Computed values

compound, space group, case, theory, remark, result
diamond cubic Si, -, "nearest-neighbor Zn_{Si}–Sn_{Si} pair, charge -1, spin 1/2, about C3v symmetry, nucleus: Si with 4 Si at 2.35 to 2.36 Å, 3.91 Å from the atom with the most spin, mean of 3 alike", PBEsol on HSE06 geometries, -, net spin within the atom's Voronoi cell 0.028 electrons
reaction TaCl5(g) + 4/3 (CH3)2NNH2(g) → TaN(s) + CH3NCH2(g) + 2/3 HCN(g) + 5 HCl(g), -, -, r2SCAN+rVV10//rev-vdW-DF2, "this method missed its lab check, putting depositions too far uphill", ΔE_rxn (electronic) 3.19 eV; reaction Gibbs energy at 200 °C with all gaseous species at partial pressures of 1 bar -0.27 eV; reaction Gibbs energy at 300 °C with all gaseous species at partial pressures of 1 bar -0.85 eV; reaction Gibbs energy at 400 °C with all gaseous species at partial pressures of 1 bar -1.45 eV
acid hydrolysis of the Ti–O bond in the TiO2 cluster model TiF3-OTi(OH)3 by aqueous H3O⁺, -, "explicit solvation by 3 extra waters, 1 molar etchant, hydrolytic mechanism", PBE0-D3(BJ)/SMD//B3LYP-D4, "this method missed its lab check; the change with temperature is unreliable; probably too high, as the hydronium must stay beside the bond; the metal has fewer neighbors than in many solids, so may react far more easily than its film; the metal may hold too few waters; ωB97M-V's barriers on metals are below measured ones; forms with a further bridge, which can be much lower, were left out", decadic logarithm of the Eyring–Polanyi rate per bond in s⁻¹ at 80 °C with etchant at 1 mol dm⁻³ 4.5; decadic logarithm of the Eyring–Polanyi rate per bond in s⁻¹ at 160 °C with etchant at 1 mol dm⁻³ 4.0
SiFI* → SiF* + I* on the Si-terminated NiSi2(111) surface, -, -, RPBE//rev-vdW-DF2, not checked against measurements, reaction energy at infinite separation of the adsorbed species -0.10 eV
"Ge(111), with one Cl on each top Ge atom", -, "recoil ejection of Cl from the surface, kick along the outward normal to the Cl atom, which has 1 Cl-Ge bond to the surface and is outermost, 1.25 nm² cell at 0 K", r2SCAN molecular dynamics, not checked against measurements, estimated outward translational energy of the desorbed Cl atom after a recoil of 3.943 eV 0.06 eV; estimated outward translational energy of the desorbed Cl atom after a recoil of 5.2 eV 1.50 eV
an isolated pair of neutral Rb and Sn atoms, -, "lowest electronic state found, head-on collision, by centre-of-mass energy", scalar-relativistic LDA, not checked against measurements, distance of closest approach r_0 at E = 1 eV 2.338 Å; distance of closest approach r_0 at E = 3 eV 2.132 Å; distance of closest approach r_0 at E = 10 eV 1.825 Å; distance of closest approach r_0 at E = 30 eV 1.526 Å; distance of closest approach r_0 at E = 100 eV 1.201 Å; distance of closest approach r_0 at E = 300 eV 0.933 Å
wurtzite ZnO, P63mc, "V on Zn's site, charge +3, no free-carrier scattering, averaged over directions", PBEsol (partly with r2SCAN force constants) + T-matrix and Boltzmann transport, the same calculation in r2SCAN missed its lab check on dopants that give free carriers; the defect's scattering is probably a little low, "lattice thermal conductivity κ_L (300 K, 1e17 defects/cm³) 46.3 W/m-K; κ_L at 300 K with 1 × 10¹⁸ defects/cm³ 45.7 W/m-K; phononic thermal conductivity at 300 K with 1 × 10¹⁹ defects per cubic centimetre 41.0 W/m-K; phonon thermal conductivity at 300 K and a defect density of 1 × 10²⁰ cm⁻³ 25.5 W/m-K; phonon heat conductivity for 1 × 10²¹ defects per cubic centimeter at 300 K 10.2 W/m-K"
"Si_Al in NiAl(110) (Al/Ni-terminated, site depth 2.1 Å)", -, -, BEEF-vdW on rescaled rev-vdW-DF2 geometries, the same calculation in rev-vdW-DF2 missed its lab check on pure metals, "Si_Al defect formation energy with chemical potentials from solid Si and solid Al 0.27 eV; E_seg (vs. equivalent site 4.2 Å deep, negative when this site is preferred) -0.15 eV"
"amorphous mixed oxide of indium, gallium and zinc in the atomic proportions 2:1:1", -, "Zn atom (neighbours O at 1.95, 2.00 and 2.01 Å; H at 1.65 Å; nearest metal Zn at 3.02 Å; 1.65 Å from the defect) at an O vacancy holding one H (charge -1; as H on metal; the missing O was bonded to 1 In, 1 Ga and 2 Zn; nearest metals In at 1.8 Å, Zn at 2.0 Å, Zn at 2.3 Å, Ga at 2.7 Å and Ga at 3.5 Å)", LAK on r2SCAN geometries, "such values missed their lab check; a learned potential made the glass; it may ionize in a larger cell; metals trap two of the electrons, and in HSE06 such forms are almost never as stable as charge +1", nuclear quadrupole coupling constant C_Q of ⁶⁷Zn 19.9 MHz; EFG tensor asymmetry 0.66
gaseous GaMe3⁻, -, "doublet, anion of: trimethylgallium (TMGa)", ωB97X-D3(BJ), the ion is at best metastable, r(Ga-C) (center to ligand) 2.037 Å; angle C-Ga-C 110 °
interstitial H in amorphous In-Ga-Zn oxide (In:Ga:Zn = 1:3:2), -, -, DD-PBE0, a learned potential made the glass; not checked against measurements, "standard deviation among sites of the lowest single-hop oxygen-to-oxygen proton hopping barrier, charge state +1 0.24 eV"
"amorphous mixed oxide of indium, gallium and zinc in the atomic proportions 3:2:1", -, "O atom (bonded to 2 In and 2 Zn; 3.60 Å from the defect) at an O vacancy (charge +2; the missing O was bonded to 2 In, 1 Ga and 1 Zn; nearest metals Zn at 2.5 Å, In at 2.8 Å, Ga at 2.8 Å, In at 3.3 Å and In at 3.5 Å)", HSE06 on r2SCAN geometries, such values missed their lab check; a learned potential made the glass; includes a lasting rearrangement of the glass, C_Q(¹⁷O) 2.21 MHz
underdense amorphous InGaZnO4 of density 5.53 g/cm³, -, undefected, r2SCAN ΔSCF, such values missed their lab check; a learned potential made the glass, "change in the mean binding-energy difference O 1s less Ga 2p (relative to crystalline β-Ga2O3, mean over 8 quenched samples) -0.27 eV; change in the mean binding-energy difference O 1s less Ga 2p (relative to crystalline β-Ga2O3, lowest of 8 quenched samples) -0.39 eV; change in the mean binding-energy difference O 1s less Ga 2p (relative to crystalline β-Ga2O3, highest of 8 quenched samples) -0.17 eV; spread (1 SD) of the change in the mean O 1s − Ga 2p core-level binding energy separation among 8 quenched structures 0.08 eV; change in the mean binding-energy difference O 1s less In 3d (relative to crystalline In2O3, mean over 8 quenched samples) 0.18 eV; change in the mean binding-energy difference O 1s less In 3d (relative to crystalline In2O3, lowest of 8 quenched samples) 0.02 eV"
F adatom adsorbed above the outer Se atomic plane of free-standing monolayer Janus 2H-MoSSe, -, -, r2SCAN+rVV10, -, ground-state charge for electron chemical potential at midgap -1 e
reaction IrCp(CO)2* → IrCp(CO)* + CO* on Si-terminated IrSi(011) (axes b < a < c), -, -, optB88-vdW//rev-vdW-DF2, this method puts whole depositions too far uphill, reaction energy at infinite separation of the adsorbed species -0.39 eV
an extra Cu atom in amorphous W4N, -, "relaxed from the largest voids, mean over sites", RPBE on r2SCAN geometries, not checked against measurements; a learned potential made the glass; the glass settled further at some sites, solution energy with bulk copper as the reference state 1.24 eV